First-principles data

* WRh6Pt (C2/m): DFT-r2SCAN stiffness matrix element C46 5.0 GPa
* triclinic Zn2Cu3Ni2 (P-1, #2): DFT-r2SCAN stiffness matrix element C45 17.1 GPa, stiffness matrix element C46 9.8 GPa, stiffness matrix element C56 10.5 GPa
* LaYCr2C3 (Cm): DFT-r2SCAN stiffness matrix element C46 16.9 GPa
* monoclinic CrTeSe4 (C2/m, #12): r2SCAN+rVV10 stiffness matrix element C11 41.5 GPa, stiffness matrix element C12 14.2 GPa, stiffness matrix element C13 32.1 GPa, stiffness matrix element C22 112 GPa, stiffness matrix element C23 29.4 GPa, stiffness matrix element C33 87.1 GPa
* tetragonal ZnAgBa2 (P4/mmm, #123): DFT-r2SCAN stiffness matrix element C11 42.1 GPa, stiffness matrix element C12 14.1 GPa, stiffness matrix element C13 16.1 GPa, stiffness matrix element C33 40.1 GPa, stiffness matrix element C44 14.7 GPa, stiffness matrix element C66 11.7 GPa
* tetragonal Ca4Sb2S (I-42d, #122): r2SCAN+rVV10 stiffness matrix element C11 86.3 GPa, stiffness matrix element C12 30.2 GPa, stiffness matrix element C13 18.6 GPa, stiffness matrix element C33 69.0 GPa, stiffness matrix element C44 13.7 GPa, stiffness matrix element C66 23.1 GPa
* Mg8Rh2Au (C2/m): DFT-r2SCAN stiffness matrix element C44 38.8 GPa, stiffness matrix element C55 12.5 GPa, stiffness matrix element C66 47.4 GPa, stiffness matrix element C15 -16.7 GPa, stiffness matrix element C25 3.3 GPa, stiffness matrix element C35 3.0 GPa
* tetragonal Al2TiHf (P4/mmm, #123): DFT-r2SCAN stiffness matrix element C11 174 GPa, stiffness matrix element C12 93.3 GPa, stiffness matrix element C13 79.9 GPa, stiffness matrix element C33 170 GPa, stiffness matrix element C44 114 GPa, stiffness matrix element C66 82.0 GPa
* monoclinic SnHfSr2O6 (P2_1/c, #14): DFT-r2SCAN stiffness matrix element C46 0.8 GPa
* orthorhombic Cr5Sr9O18 (Cmc2_1, #36): r2SCAN+U stiffness matrix element C44 77.9 GPa, stiffness matrix element C55 62.1 GPa, stiffness matrix element C66 61.3 GPa
* TaNiAl (Amm2): DFT-r2SCAN stiffness matrix element C11 376 GPa, stiffness matrix element C12 107 GPa, stiffness matrix element C13 118 GPa, stiffness matrix element C22 345 GPa, stiffness matrix element C23 106 GPa, stiffness matrix element C33 344 GPa
* cubic Mo2TaTi (Fm-3m, #225): DFT-r2SCAN stiffness matrix element C11 292 GPa, stiffness matrix element C12 167 GPa, stiffness matrix element C44 31.9 GPa
* trigonal SnZnBaF6 (P3, #143): DFT-r2SCAN stiffness matrix element C15 3.5 GPa
* perovskite CrLuO3: r2SCAN+U stiffness matrix element C44 89.7 GPa, stiffness matrix element C55 124 GPa, stiffness matrix element C66 125 GPa
* monoclinic RbCsSiTe3 (C2/m, #12): r2SCAN+rVV10 stiffness matrix element C46 0.3 GPa
* orthorhombic In3Rh2TiZr2 (Amm2, #38): DFT-r2SCAN stiffness matrix element C11 169 GPa, stiffness matrix element C12 93.5 GPa, stiffness matrix element C13 88.7 GPa, stiffness matrix element C22 211 GPa, stiffness matrix element C23 97.2 GPa, stiffness matrix element C33 222 GPa
* SrCuGaAl (R3m): DFT-r2SCAN stiffness matrix element C11 131 GPa, stiffness matrix element C12 42.5 GPa, stiffness matrix element C13 25.2 GPa, stiffness matrix element C33 80.1 GPa, stiffness matrix element C44 26.6 GPa, stiffness matrix element C14 3.8 GPa
* cubic SnPdNiSc (F-43m, #216): DFT-r2SCAN stiffness matrix element C11 169 GPa, stiffness matrix element C12 123 GPa, stiffness matrix element C44 63.8 GPa
* orthorhombic TaRb3S4 (Pnma, #62): r2SCAN+rVV10 stiffness matrix element C44 8.4 GPa, stiffness matrix element C55 8.9 GPa, stiffness matrix element C66 8.8 GPa
* rhombohedral In4B6O15 (R3, #146): DFT-r2SCAN stiffness matrix element C11 88.2 GPa, stiffness matrix element C12 37.7 GPa, stiffness matrix element C13 72.1 GPa, stiffness matrix element C33 218 GPa, stiffness matrix element C44 58.1 GPa, stiffness matrix element C14 -14.0 GPa
* YMg2Co (P-1): DFT-r2SCAN stiffness matrix element C11 96.5 GPa, stiffness matrix element C12 30.9 GPa, stiffness matrix element C13 19.5 GPa, stiffness matrix element C22 87.2 GPa, stiffness matrix element C23 32.8 GPa, stiffness matrix element C33 90.0 GPa
* orthorhombic GaMo5Nb6 (Immm, #71): DFT-r2SCAN stiffness matrix element C11 314 GPa, stiffness matrix element C12 150 GPa, stiffness matrix element C13 172 GPa, stiffness matrix element C22 343 GPa, stiffness matrix element C23 146 GPa, stiffness matrix element C33 311 GPa
* Y4IrTe2S (P2/m): r2SCAN+rVV10 stiffness matrix element C11 115 GPa, stiffness matrix element C12 45.1 GPa, stiffness matrix element C13 49.4 GPa, stiffness matrix element C22 125 GPa, stiffness matrix element C23 50.5 GPa, stiffness matrix element C33 115 GPa
* monoclinic WRb2Cl6 (C2/m, #12): r2SCAN+U+rVV10 stiffness matrix element C44 4.8 GPa, stiffness matrix element C55 3.6 GPa, stiffness matrix element C66 10.6 GPa, stiffness matrix element C15 -5.8 GPa, stiffness matrix element C25 5.4 GPa, stiffness matrix element C35 0.1 GPa
* monoclinic In3Y2LaTe6 (C2/m, #12): r2SCAN+rVV10 stiffness matrix element C46 12.8 GPa
* monoclinic CeBaI4 (C2/c, #15): r2SCAN+U stiffness matrix element C46 -0.4 GPa
* tetragonal Sn4Cu4Hf3 (I-42m, #121): DFT-r2SCAN stiffness matrix element C11 182 GPa, stiffness matrix element C12 68.1 GPa, stiffness matrix element C13 65.6 GPa, stiffness matrix element C33 174 GPa, stiffness matrix element C44 58.6 GPa, stiffness matrix element C66 65.6 GPa
* tetragonal RhNb (P4/mmm, #123): DFT-r2SCAN stiffness matrix element C11 385 GPa, stiffness matrix element C12 134 GPa, stiffness matrix element C13 178 GPa, stiffness matrix element C33 391 GPa, stiffness matrix element C44 107 GPa, stiffness matrix element C66 27.7 GPa
* monoclinic Ru2MgSr6O12 (C2/m, #12): DFT-r2SCAN stiffness matrix element C44 67.3 GPa, stiffness matrix element C55 67.5 GPa, stiffness matrix element C66 84.0 GPa, stiffness matrix element C15 -0.1 GPa, stiffness matrix element C25 -0.7 GPa, stiffness matrix element C35 0.1 GPa
* triclinic IrMg2CuO6 (P1, #1): DFT-r2SCAN stiffness matrix element C45 1.9 GPa, stiffness matrix element C46 -7.9 GPa, stiffness matrix element C56 -4.3 GPa
* tetragonal ZnNi9Si2 (P4/mmm, #123): DFT-r2SCAN stiffness matrix element C11 318 GPa, stiffness matrix element C12 173 GPa, stiffness matrix element C13 175 GPa, stiffness matrix element C33 313 GPa, stiffness matrix element C44 143 GPa, stiffness matrix element C66 142 GPa
* hexagonal AlAgSc (P-6m2, #187): DFT-r2SCAN stiffness matrix element C11 185 GPa, stiffness matrix element C12 60.4 GPa, stiffness matrix element C13 55.4 GPa, stiffness matrix element C33 119 GPa, stiffness matrix element C44 48.8 GPa